Computed values

1. HfV3 [P4/nmm, No. 129]: r2SCAN formation energy from the elements 0.1 eV atom⁻¹